{"formula": "tetragonal ordered MgS0.2Se0.8", "sg": "I4/mmm", "case": "(001) in-plane biaxial strain of -0.75%", "xc": "r2SCAN meta-GGA", "volume [Å³ per atom]": 20}